Q: What does RPBE on rescaled rev-vdW-DF2 geometries give for Si-terminated MnP-type RhSi(011) with one Si atom replaced by Ni at a depth of 1.4 Å (axes b < a < c) (remark: the same calculation in rev-vdW-DF2 missed its lab check on pure metals)?
A: The substitution energy relative to bulk Si and ferromagnetic bulk Ni is 2.40 eV and the seg. energy (ref. like site at depth 4.2 Å, negative favors this site) is -0.19 eV.

Q: What does binary-encounter-Bethe (BEB) theory on Hartree-Fock orbitals with an ωB97M-V threshold give for gaseous TaF5(CO) (name: carbonylpentafluorotantalum) (remark: not checked against measurements; its ionization threshold is unsure; Hartree-Fock's electronic state may differ from DFT's)?
A: The total ionisation cross section σ_ion for 200 eV electrons is 9.45 Å², the total ionisation cross section σ_ion for 500 eV electrons is 6.37 Å² and the total ionisation cross section σ_ion for 1000 eV electrons is 4.09 Å².

Task: estimate the transition-state theory on ωB97M-V//r2SCAN+rVV10 result for tricarbonyl(trimethylenemethane)ruthenium adsorbed on a full inhibitor layer of 2,2,6,6-tetramethyl-3,5-heptanedione (enol) (bound by Hthd + OH* → C11H19O2* + H2O; 1.4 per nm²) on amorphous SiO2 with 4.1 OH per nm² (1.45 nm² cell) (remark: not checked against measurements; one patch of a glass that a learned potential made; the reference layer relaxed to a lower form; the slab has a lower form; with estimated vibrations).
Answer: log10 of the molecular desorption rate constant in s⁻¹ at 150 °C 11.8 and log10 of the molecular desorption rate constant in s⁻¹ at 250 °C 12.9

Q: What does r2SCAN+rVV10 give for a 4-layer stack of BN in Ab Bc Ab Bc stacking (sites lettered from the bottom, anions in capitals)?
A: The lattice constant a (taken from the isolated layer and kept fixed) is 2.498 Å, the potential step ΔV (upper minus lower vacuum) is 115.9 mV and the vertical electric polarisation P_2D (upwards taken as positive) is 1.026 pC/m.

Task: estimate the ωB97M(2)//PBE0-D3(BJ) result for the gas-phase reaction SiMe3(OEt) + NH3 → SiMe2(NH2)(OEt) + CH4.
Answer: 298 K reaction enthalpy -67.4 kJ mol⁻¹

Task: estimate the r2SCAN+rVV10//rev-vdW-DF2 result for the reaction NiCp(NO)* + H* → Ni(NO)* + CpH* on Al/Ni-terminated NiAl(110) (remark: this method puts whole depositions too far uphill).
Answer: ΔE of reaction with adsorbates at infinite separation 1.71 eV

Task: estimate the HSE06-D3(BJ)//r2SCAN+rVV10 result for the reaction C3H9Si* + H2O → C3H10OSi + H* at a full inhibitor layer of (dimethylamino)trimethylsilane (bound by SiMe3(NMe2) + H* → SiC3H9* + C2H7N; 3.0 per nm²) on hydroxylated m-ZrO2(-111) with 4.5 bridging OH/nm² (1.33 nm² cell) (remark: r2SCAN+rVV10 missed its lab check on layers' densities and losses).
Answer: reaction energy from the separated reactants to the adsorbed products -0.13 eV, energy of the separated products relative to the separated reactants 0.90 eV and energy of desorption of the volatile product 1.03 eV

Q: What does r2SCAN give for the phosphorus–fluorine complex (P_N–F_N) in wurtzite gallium nitride (space group #186) (in its lowest form at each charge) (remark: not checked against measurements)?
A: The lowest principal value of the elastic dipole tensor for q = +2, E_F = E_VBM (positive = expansive) is 20.1 eV, the P_2 (principal elastic dipole components ordered P_1 ≤ P_2 ≤ P_3, positive = expansive), q = +2, E_F = E_VBM is 27.8 eV and the most positive principal value of the elastic dipole tensor for charge state +2, Fermi level pinned at the VBM (positive for an expansive defect) is 29.8 eV.

Q: What does r2SCAN+rVV10//rev-vdW-DF2 give for the dissociation of adsorbed CH3CH into adsorbed CH3C and H on the Co/Si-terminated CoSi(100) surface (remark: the same calculation in rev-vdW-DF2 missed its lab check; the slab's lower magnetic state isn't used)?
A: The activation energy from the adsorbed reactant is 0.78 eV.

Q: What does transition-state theory on r2SCAN+rVV10 give for H2O adsorbed on a full inhibitor layer of aniline (bound by aniline + OH* → C6H6N* + H2O; 2.7 per nm²) on amorphous TiO2 with 4.1 OH/nm² (1.46 nm² cell, gas at 10 Pa) (remark: this method missed its lab check on layers' densities and losses; one patch of a glass that a learned potential made)?
A: The log10(θ) at adsorption-desorption equilibrium for the intact molecule, 250 °C, reactions ignored is -5.3.

Task: estimate the rev-vdW-DF2 result for Ru(CH3CH)Cp(CO)2 adsorbed on Ru(10-11) (remark: some starts fell apart, so it may be short-lived).
Answer: Bader charge on the adsorbate (net) -0.94 e, ΔΦ (after minus before adsorption) at one adsorbate per 1.59 nm² -0.40 eV and upper end of the adsorbate's harmonic vibrational spectrum 3105 cm^-1

Task: estimate the BEEF-vdW + harmonic transition-state theory on rescaled rev-vdW-DF2 geometries and vibrations result for nitrogen in-diffusion at Rh(110) (1.6 N atoms/nm², from its most stable site on the surface to that up to 2.15 Å deep).
Answer: log₁₀[k(200 °C)/s⁻¹] 3.1, log₁₀[k(300 °C)/s⁻¹] 4.8 and log₁₀[k(400 °C)/s⁻¹] 5.9

Q: What does r2SCAN+rVV10 give for non-polar orthorhombic (Pbcn) HfO2 with Zr on 25% of the cation sites, with the dopants filling adjacent cation planes in turn, normal to the polar phase's c axis (stress-free, Hf24Zr8O64 cell)?
A: The cell volume normalised by the number of cation sites is 36.58 Å^3.

Q: What does ωB97M-V//ωB97X-D3(BJ) give for gaseous CrO(NH2)2 (name: diamidooxochromium) (remark: not checked against measurements)?
A: The adiabatic ionisation potential (AIP) is 8.20 eV.

Task: estimate the ωB97M-V//ωB97X-D3(BJ) result for gaseous RuO2F⁻ (singlet, anion of: fluorodioxoruthenium).
Answer: electronic energy difference (triplet minus singlet) 0.28 eV

Q: What does rev-vdW-DF2 give for bond scission in CH2C* to give CH2* and a carbon adatom on the Al-terminated (110) facet of γ-TiAl (remark: not checked against measurements)?
A: The ΔE of reaction with adsorbates at infinite separation is -0.28 eV.